{"compound": "fluorinated anatase TiO2(101), with 5.2 terminal F and 5.2 bridging F per nm², after adsorbing 6.9 HF per nm²", "system": "1.16 nm² cell", "method": "r2SCAN+rVV10", "remark": "a rebuilt layer, which a real surface needn't reach; from a provisional projection", "average ICOHP of uncleaved oxygen–titanium back bonds before the surface is modified (raised surface O with 2 added H attached) [eV]": -3.85, "⟨ICOHP⟩ of intact O–Ti back bonds after modification (lifted surface O carrying 2 added H) [eV]": -2.91}
{"compound": "initially bare tetragonal SrTiO3(001), TiO2-ended, after adsorbing 2.5 HF per nm²", "system": "1.21 nm² cell", "method": "r2SCAN+rVV10", "remark": "a rebuilt layer, which a real surface needn't reach; from a provisional projection", "average ICOHP of uncleaved oxygen–titanium back bonds before the surface is modified (raised surface O with 1 added H attached) [eV]": -4.58, "⟨ICOHP⟩ of intact O–Ti back bonds after modification (lifted surface O carrying 1 added H) [eV]": -6.34}